formula  space group  case  functional  result
MoWS₄  C2/m  -  PBE+D3(BJ)  lattice constant a 24.80 angstrom; b-axis lattice constant 3.152 angstrom; c 5.459 angstrom; density 6.510 g/cc; mean NN distance 2.401 angstrom; angle between the a and c axes of the conventional cell 102.7 deg
Fe₃Co  P4/mmm  Pd substituting for Co, 12.5% Pd  PBE  lattice constant a 4.060 angstrom; c 2.855 angstrom; average bond length at the dopant site (8 nearest neighbors) 2.552 angstrom; per-atom volume change ΔV/V0 1.687 %
GaAlPSb  R3m  As substituting for P, 1 in 7  PBEsol  lattice constant a 4.114 angstrom; c 20.25 angstrom; average bond length at the dopant site (4 nearest neighbors) 2.520 angstrom; per-atom volume change ΔV/V0 0.825 %
Hf₂GeSiO₈  I-4  -  PBE  lattice constant a 4.819 angstrom; c 10.56 angstrom